Calculated properties

Q: What does LAK on r²SCAN geometries give for a Zn atom (bonded to 4 O; 3.84 Å from the defect) at an O vacancy (charge 0; the missing O was bonded to 3 Ga and 1 Zn; nearest metals Ga at 1.4 Å, Ga at 1.8 Å, Zn at 2.6 Å, Ga at 2.8 Å and Ga at 3.5 Å) in amorphous Ga-Zn mixed oxide with a molar Ga-to-Zn ratio of 5:1 (remark: such values missed their lab check; a learned potential made the glass; includes a lasting rearrangement of the glass)?
A: The quadrupole coupling C_Q of ⁶⁷Zn is -12.1 MHz.

Q: What does rev-vdW-DF2//r²SCAN+rVV10 give for a neutral Te atom on As's site in clean GaAs(110) (1.35 nm² cell) (remark: r2SCAN+rVV10 missed its lab check; may include the trapping of the dopant's carrier)?
A: The segregation energy from the sixth atomic layer to the top atomic layer (negative if favourable) is -0.98 eV, the segregation energy from the sixth atomic layer to the second atomic layer (negative if favourable) is -0.39 eV, the segregation energy from the sixth atomic layer to the third atomic layer (negative if favourable) is -0.33 eV and the segregation energy from the sixth atomic layer to the fourth atomic layer (negative if favourable) is -0.18 eV.

Q: What does BEEF-vdW on rescaled rev-vdW-DF2 geometries give for subsurface N migration toward the (100) surface of Mo (N overlayer of areal density 5.0 nm⁻² (4 atoms per cell), most weakly held atom rising from its optimal site 2.15 to 4.3 Å beneath the surface to its optimal site no more than 2.15 Å beneath it, remainder left adsorbed) (remark: not checked against measurements)?
A: The overall barrier (without zero-point energy) is 1.94 eV.

Q: What does r2SCAN meta-GGA give for H hopping between interstitial positions in N5Ta4 (I4/m) (H at the maximum of the energy profile for [001] diffusion, neighboring 1 N)?
A: The vibrational energy ħω of H in the fixed host (lower of two modes across the path) is 225 meV and the vibrational energy ħω of H in the fixed host (higher of two modes across the path) is 280 meV.

Q: What does LC-ωPBE-D3(BJ)/SMD//B3LYP-D4 with no outer waters give for the aqueous ligand exchange reaction [Hf(C2H4NO2)(OH)5]²⁻ + C2H5NO2 → [Hf(C2H4NO2)2(OH)4]²⁻ + H2O (ligand, in any protonation state: glycinate) (remark: not checked against measurements, and ωB97M-V/SMD's mean absolute error on binding constants is 9.3 log units)?
A: The log10 of the equilibrium constant at 25 °C is 3.3.

Q: What does BEEF-vdW on rev-vdW-DF2 geometries give for an ordered monolayer of the thiol C11H25NS (R-SH → RS* + ½ H2, R = 11-aminoundecyl) on adsorbate-free Ta(110) surface (remark: not checked against measurements; a small difference, which magnifies errors)?
A: The reaction energy per added molecule (on going from 3.72 to 4.35 per nm², negative if favourable) is -3.4 eV and the reaction energy per added molecule (on going from 4.35 to 5.21 per nm², negative if favourable) is -1.1 eV.

Task: estimate the harmonic transition-state theory on r²SCAN+rVV10//rev-vdW-DF2 result for the reaction Ru(CH2CHCH2)2(cod)* → Ru(CH2CHCH2)(CH2CCH2)(cod)* + H* on Ru(0001) precovered with 7.5 CO per nm² (1.59 nm² cell, cod: 1,5-cyclooctadiene) (remark: the same calculation in rev-vdW-DF2 missed its lab check on clean surfaces' barriers; may be too fast, as any rise to the separated fragments isn't counted).
Answer: log10 of the forward rate constant in s⁻¹ (200 °C) 8.2, log10 of the forward rate constant in s⁻¹ (300 °C) 9.1 and log10 of the forward rate constant in s⁻¹ (400 °C) 9.7

Task: estimate the r2SCAN meta-GGA result for a Zn atom (bonded to 4 O; to 3 O without the defect; 3.46 Å from the defect) at an O vacancy holding one H (charge +1; as H on metal; the missing O was bonded to 2 Ga and 1 Zn; nearest metals Ga at 1.9 Å, Ga at 2.0 Å, Zn at 2.6 Å, Zn at 3.0 Å and Zn at 3.4 Å) in amorphous Ga-Zn oxide (Ga:Zn = 1:5) (remark: not checked against measurements; a learned potential made the glass; without the cell's charged background, about 0.2 eV higher per unit of positive charge; with the core hole its sign may differ).
Answer: initial-state Zn 1s binding-energy shift (relative to its element's mean in the defect-free film) 0.63 eV and initial-state Zn 1s binding-energy shift (relative to the same atom without the defect) -0.05 eV

Task: estimate the r²SCAN ΔSCF on r²SCAN+rVV10 geometries result for a surface N atom (bonded to 5 Ta, and to Mo of the adsorbate; 0.6 Å below the adsorbate-free surface's top heavy atom) beside intact adsorbed MoCl5 on distorted form of the adsorbate-free c-TaN(100) surface (coverage 0.65 × 10¹⁴ cm⁻²) (remark: its lab check passed, but had no case like this; the thin slab distorts; the surface is metastable, as it has a lower form; may be in another magnetic state; the slab is probably too thin, so it may be 0.4 eV off).
Answer: core-level N 1s binding energy (from the Fermi level, calibrated to one measured line) 397.94 eV, core-level N 1s binding-energy shift (relative to the substrate's own line) -0.48 eV, initial-state part of the N 1s shift (relative to the substrate's own line) -0.50 eV and final-state (screening) part of the N 1s shift (relative to the substrate's own line) 0.02 eV

Q: What does HSE06 hybrid DFT give for an O vacancy with added F near the interface of amorphous ZrO2 on amorphous SiO2 (1.2 Å into the amorphous ZrO2 from interface 1) (remark: one site in one model; the defect moves or rebonds away from this site; a lower structure may be missing; includes a wider rearrangement of the stack; its depth differs with its charge; not checked against measurements)?
A: The passivation reaction energy (negative if exothermic) exchanging atoms with F2 molecules (Fermi level at mid-gap of amorphous ZrO2) is -3.75 eV and the passivation reaction energy (negative if exothermic) from HF, releasing 1/2 H2 (Fermi level at mid-gap of amorphous ZrO2) is -0.85 eV.

Task: estimate the HSE06 hybrid DFT result for As on Si's site with added H near the interface of SiO2 on Si0.75Ge0.25(001) strained to Si (Si0.75Ge0.25 side of interface 1, d = 3.5 Å) (remark: one site in one model; not checked against measurements).
Answer: binding energy (positive if bound) relative to a free H atom (charge +1 before and after) 0.72 eV

Q: What does r2SCAN meta-GGA give for Be on Ga's site next to Ge on Ga's site in β-Ga2O3 (C2/m) (in its lowest form at each charge) (remark: not checked against measurements)?
A: The lowest principal value of the elastic dipole (positive if it expands the crystal) (charge 0) is -11.6 eV, the middle principal value of the elastic dipole (positive if it expands the crystal) (charge 0) is -11.0 eV and the highest principal value of the elastic dipole (positive if it expands the crystal) (charge 0) is -7.8 eV.

Q: What does r2SCAN meta-GGA give for an interstitial Mo solute atom in hydrogenated amorphous silicon carbonitride SiCN:H (21% H) (charge state 0, ground-state site in each structural model, averaged over models) (remark: this method missed its lab check; the glass is a bond-switching model; the guest binds to a flaw of the glass in some cells)?
A: The distance from Mo to its nearest atom is 1.86 Å.

Task: estimate the r2SCAN meta-GGA result for an O atom (bonded to 3 In and 1 Ga; to 2 In and 2 Ga without the defect; 2.36 Å from the defect) at an O vacancy (charge +2; the missing O was bonded to 3 In; nearest metals In at 2.3 Å, In at 2.5 Å, In at 2.8 Å, In at 3.0 Å and In at 3.1 Å) in a-In–Ga–Zn–O with cation ratio In:Ga:Zn = 4:1:1 (remark: not checked against measurements; a learned potential made the glass; without the cell's charged background, about 0.2 eV higher per unit of positive charge; with the core hole its sign may differ).
Answer: initial-state O 1s binding-energy shift (relative to its element's mean in the defect-free film) 0.35 eV and initial-state O 1s binding-energy shift (relative to the same atom without the defect) 0.52 eV

Task: estimate the RPBE ΔSCF on r²SCAN+rVV10 geometries result for a surface Co atom (bonded to 7 Si, and to I of the adsorbate; 0.5 Å below the adsorbate-free surface's top heavy atom; one of 2 alike) beside intact adsorbed HfI4 on CoSi2(111) (bare, Si-Co-Si termination) (coverage 0.91 × 10¹⁴ cm⁻²) (remark: its lab check passed, but had no case like this; at best metastable, as a reacted form is lower).
Answer: core-level Co 2p3/2 binding-energy shift (relative to the substrate's own line) -0.25 eV

Task: estimate the r2SCAN meta-GGA result for interstitial H next to interstitial H in cubic Y2O3 (Ia-3) (charge 0, C1 symmetry, local vibrational mode: the 4th highest of 6) (remark: the structure may be metastable in r2SCAN).
Answer: harmonic wavenumber 961 cm-1 and harmonic wavenumber (D in place of H at both of the defect's H) 705 cm-1

Q: What does HSE06 ΔSCF on r²SCAN+rVV10 geometries give for an O atom (bonded to H and C) of intact adsorbed hexafluoroacetylacetone (enol) on bare GaAs(110) (coverage 0.74 per nm²) (remark: its lab check passed, but had no case like this)?
A: The core-level O 1s binding energy (from the vacuum level of the adsorbate-free surface, calibrated to one measured line) is 537.34 eV.

Q: What does transition-state theory on rev-vdW-DF2//r²SCAN+rVV10 give for the etch step Br2(g) → Br (on 1 O) + Br (on 1 W) (Br2 breaking its Br-Br bond) on bare monoclinic WO3(001) (1.08 nm² cell) (remark: not checked against measurements)?
A: The log10 of the rate of crossing the barrier in s⁻¹ (from the gas at 1 Torr, per free site, 25 °C) is -17.0, the log10 of the rate of crossing the barrier in s⁻¹ (from the gas at 1 Torr, per free site, 250 °C) is -9.1, the log10 of the rate of crossing the barrier in s⁻¹ (from the gas at 1 Torr, per free site, 600 °C) is -4.8, the log10 of the rate constant of crossing the barrier in s⁻¹ (from the adsorbed state, 25 °C) is -13.9, the log10 of the rate constant of crossing the barrier in s⁻¹ (from the adsorbed state, 250 °C) is -2.9 and the log10 of the rate constant of crossing the barrier in s⁻¹ (from the adsorbed state, 600 °C) is 2.9.

Task: estimate the PBEsol on rescaled r²SCAN geometries result for an extra H atom in amorphous W2C (in one cell, at the highest saddle of the easiest endless path, with nearby atoms W 1.76, W 1.77, W 1.81 Å away, without zero-point energy) (remark: not checked against measurements; for H in metallic glasses such barriers are mostly above the measured ones; a learned potential made the glass).
Answer: activation energy of permeation (per atom, from H2 gas) 0.69 eV and activation energy of diffusion 1.07 eV

Task: estimate the TASK on r²SCAN geometries result for P63mc 4H-SiC with 6.25% V occupancy of the Si sublattice (3.0×10²¹ cm⁻³) (periodic array of neutral dopants, site beside 4 C (quasi-cubic), at the undoped r2SCAN lattice, no spin-orbit coupling) (remark: not checked against measurements).
Answer: shift on doping of the lowest level into which the valence band edge splits (majority spin) -1.586 eV, spectral weight of the lowest level into which the valence band edge splits (majority spin) 7 %, shift on doping of the second-lowest level into which the valence band edge splits (majority spin) -0.146 eV and spectral weight of the second-lowest level into which the valence band edge splits (majority spin) 83 %

Task: estimate the LDA on r²SCAN+rVV10 geometries result for a free-standing ZrO2 slab (parent phase: polar orthorhombic Pca21, orientation: (101), cation layers: 8) (polar direction c, surface excess of 3 O per 37 Å² on each side, as peroxo species) (remark: not checked against measurements; includes the effect of the field from its faces' net charge; the bare film is only metastable).
Answer: energy change from the bare film (per O added as a peroxide, taking up O2, negative if favorable) -0.154 eV

Task: estimate the HSE06 ΔSCF on r²SCAN+rVV10 geometries result for a C atom (in C8H25N4Ti; bonded to 3 H and N; one of 8 alike) of reacted Ti(NMe2)4 (turned into C8H25N4Ti (with H from the slab, on O)) on hydroxylated anatase TiO2(001), with 4.7 terminal OH per nm² (coverage 0.78 per nm²) (remark: its lab check passed, but had no case like this; the real surface's full reconstruction is left out; other products may be lower).
Answer: core-level C 1s binding energy (from the vacuum level of the adsorbate-free surface, calibrated to one measured line) 291.31 eV

Q: What does HSE06 on r²SCAN geometries give for an In atom (bonded to 6 O; 3.78 Å from the defect) at an O vacancy holding one H (charge -1; as H on metal; the missing O was bonded to 4 In; nearest metals In at 2.0 Å, In at 2.4 Å, Zn at 2.6 Å, In at 2.8 Å and In at 2.8 Å) in a-In–Ga–Zn–O with cation ratio In:Ga:Zn = 10:1:1 (remark: such values missed their lab check, which had only other elements; a learned potential made the glass; it may ionize in a larger cell; metals trap two of the electrons, and in HSE06 such forms are almost never as stable as charge +1; includes a lasting rearrangement of the glass)?
A: The quadrupole coupling C_Q of ¹¹⁵In is 256 MHz.

Task: estimate the DFT-LDA result for SnS-type Janus monolayer Pb2SSe having Pb–S atoms on the top face and Pb–Se atoms on the bottom face (zero polar displacement, variable-cell relaxed) (remark: not checked against measurements; it has no polar well).
Answer: energy relative to the polar form 0.00 meV per 4-atom cell

Q: What does r2SCAN meta-GGA give for an O atom (bonded to 2 In, 1 Ga and 1 Zn; 3.89 Å from the defect) at an O vacancy (charge +2; the missing O was bonded to 3 In and 1 Zn; nearest metals In at 2.1 Å, In at 2.4 Å, In at 2.7 Å, Zn at 2.8 Å and Zn at 3.4 Å) in a-In–Ga–Zn–O with cation ratio In:Ga:Zn = 2:1:3 (remark: not checked against measurements; a learned potential made the glass; includes a lasting rearrangement of the glass; without the cell's charged background, about 0.2 eV higher per unit of positive charge; with the core hole its sign may differ)?
A: The initial-state O 1s binding-energy shift (relative to its element's mean in the defect-free film) is 0.56 eV and the initial-state O 1s binding-energy shift (relative to the same atom without the defect) is -0.13 eV.

Task: estimate the HSE06 hybrid DFT result for a Mg substitutional on Si adjacent to a Cl substitutional on C (Mg_Si–Cl_C) in 4H-CSi (P63mc) (ground-state configuration in each charge state) (remark: its two charges lie on unlike sites or axes; not checked against measurements).
Answer: transition level above the valence band top at a hydrostatic volume change of -1.5% (+1/0) 2.432 eV, transition level above the valence band top at a hydrostatic volume change of +1.5% (+1/0) 2.372 eV, transition level above the valence band top at -2% biaxial strain in the (001) plane (+1/0) 2.401 eV, transition level above the valence band top at +2% biaxial strain in the (001) plane (+1/0) 2.202 eV, transition level above the valence band top at -1% strain under uniaxial stress along [100] in the most favourable orientation (+1/0) 2.345 eV and transition level above the valence band top at +1% strain under uniaxial stress along [100] in the most favourable orientation (+1/0) 2.340 eV

Q: What does B3LYP-D4/C-PCM give for the second transition state in the aqueous cleavage of the Si-O bond of Si(OH)F2-OSiH3 (a cluster model of SiO2) by HF (no further explicit waters, etchant at 1 mol/L, associative path; at this point: H transfer)?
A: The Si-O distance (bond to the leaving group) is 1.812 Å and the magnitude of the imaginary frequency is 1432 cm-1.

Q: What does HSE06 hybrid DFT give for a F substitutional on O adjacent to an Al substitutional on Ge (F_O–Al_Ge) in alpha-quartz GeO2 (charge -1, spin 1/2, about C1 symmetry, nucleus: O with 2 Ge at 1.73 to 1.79 Å, 1.79 Å from the atom with the most spin, the higher in isotropic coupling's size of 2 such) (remark: this charge is never the stable one)?
A: The principal ¹⁷O hyperfine value (smallest in size) is -77.2 MHz, the principal ¹⁷O hyperfine value (middle in size) is -78.3 MHz, the principal ¹⁷O hyperfine value (largest in size) is -145 MHz and the core-polarization part of the isotropic ¹⁷O hyperfine coupling is 17.5 MHz.

Q: What does r²SCAN on r²SCAN+rVV10 geometries give for a surface Zn atom (bonded to 3 O, and to O of the adsorbate; 1.2 Å below the adsorbate-free surface's top heavy atom) beside the adsorbed product of the step O-Sn(NMe2)3* + H2O → O-Sn(NMe2)2(OH)* + HNMe2 (earlier: Sn(NMe2)4 binds at O-H and loses NMe2 as HNMe2) on hydroxylated wurtzite ZnO(0001), with 5.6 bridging OH per nm² (coverage 0.92 per nm²) (remark: the slab has an unscreened polarization field; the product may have lower forms)?
A: The Bader charge of Zn (ground state) is 1.31 e and the Bader charge of Zn (with the core hole, counting its charge) is 1.89 e.

Task: estimate the r²SCAN+rVV10 result for the reaction B(C2H5)3(g) + NH2* → NH(B(C2H5)2)* + C2H6(g) (exchange with a surface group; the two bonds swap partners) at a surface Al atom on AlN(0001) surface, elsewhere covered by H (H on three top atoms in four, a neighbouring Al bears H, 1.00 nm² cell) (remark: the surface rearranged as it relaxed).
Answer: change in the cell's outward dipole (at the transition state, from the surface before the step) 0.12 e Å and change in the cell's outward dipole (after the step, with any gaseous product gone, from the surface before the step) 0.08 e Å

Task: estimate the HSE06 ΔSCF result for a Si atom (bonded to 3 O at 1.60 to 1.63 Å and 1 Si at 2.37 Å; 1.3 Å from the defect's centre; 4.0 Å into the amorphous SiO2 from the interface) at an O vacancy (charge 0; 4.6 Å into the amorphous SiO2 from the interface) in a stack of m-HfO2(001) on a-SiO2 (remark: atoms' shifts narrowly missed their lab check; one small model of the interface; the frozen core made Si's shifts 12% too large in test molecules).
Answer: core-level Si 2p binding-energy shift (relative to the same atom without the defect) -0.74 eV

Q: What does DD-r²SCAN give for a Co substitutional on Al (Co_Al) in rhombohedral perovskite AlLaO3 (μ_tot(q = +1) = 1 μB, μ_tot(q = 0) = 0 μB) (remark: a lower electronic state was found)?
A: The mass-weighted displacement ΔQ between the charge states (+1/0) is 1.36 amu^½ Å and the largest displacement of an atom between the charge states (+1/0) is 0.05 Å.